crystal	system	functional	remark	result
gallium monophosphide	Cd_Ga-Si_Ga associate, in its lowest form at each charge	r2SCAN meta-GGA	not checked against measurements	lowest principal value of the elastic dipole (positive if it expands the crystal) (charge 0) 2.4 eV; middle principal value of the elastic dipole (positive if it expands the crystal) (charge 0) 2.9 eV; highest principal value of the elastic dipole (positive if it expands the crystal) (charge 0) 3.1 eV
o-phase Hf0.5Zr0.5O2 MIM stack (TiN(111) electrodes, O excess of 5.6 atoms nm⁻²)	Hf atom (bonded to 6 O at 2.05 to 2.43 Å and 1 N at 2.09 Å; bonded to the added N; 2.8 Å into the orthorhombic Hf0.5Zr0.5O2 from the electrode's outer plane that the polarization points towards) at N on O's site (1.5 Å outside the electrode's outer plane that the polarization points towards) in a stack	PBEsol ΔSCF on r²SCAN geometries	atoms' shifts narrowly missed their lab check; one small model of the interface; the oxide has a head-to-head domain wall; without the defect, a final state screened by an electron from the metal, up to 1 eV under the poorly screened one; a final state screened by an electron from the metal, up to 1 eV under the poorly screened one; the frozen core made Hf's shifts 21% too large in test molecules	core-level Hf 4f binding-energy shift (relative to the same atom without the defect) -0.41 eV; initial-state part of the Hf 4f shift (relative to the same atom without the defect) -0.44 eV; final-state (screening) part of the Hf 4f shift (relative to the same atom without the defect) 0.03 eV
*Si2H6 → *SiH3SiH2 + *H on Mo(321) predosed with silicon to 5.4 atoms nm⁻²	1.11 nm² cell	rev-vdW-DF2	this method missed its lab check on clean surfaces' barriers; a bond is so stretched that an adsorbate may be little more than its pieces	reverse activation barrier from the separately adsorbed products 0.86 eV
hydrogen-covered germanium (001) 2×1 surface	reaction Si2H6(g) + H* → Si2H5* + H2(g) (exchange with a surface group; the molecule's Si atom gives one of its own H atoms to the leaving group, and takes the surface's) at a surface Ge atom, 2.56 nm² cell	HSE06-D3(BJ)//r²SCAN+rVV10	not checked against measurements	activation barrier (from the adsorbed state) 2.26 eV; transition-state energy (relative to the separated reactants) 1.70 eV; reverse barrier (from the adsorbed products) 2.41 eV; overall barrier (largest rise from any state to a later one, desorption included) 2.26 eV